Simulation summary

Formula & Symmetry & System & Theory & Nitrogen-14 hyperfine interaction tensor eigenvalue closest to zero [MHz] & Nitrogen-14 hyperfine interaction tensor eigenvalue with the middle absolute value [MHz] & Largest-magnitude principal value of the ¹⁴N hyperfine tensor [MHz] & Part of the ¹⁴N hyperfine constant a$_{iso}$ due to core-electron spin polarization [MHz] \\
\hline
wurtzite AlN & P6$_{3}$mc & Os substituting for Al, charge +2, spin 1/2, about Cs symmetry, nucleus: N with 1 Os at 1.88 Å and 3 Al at 1.95 to 1.98 Å, 1.88 Å from the atom with the most spin, mean of 2 alike & DFT-HSE06 & -4.49 & -5.39 & 10.7 & -4.11 \\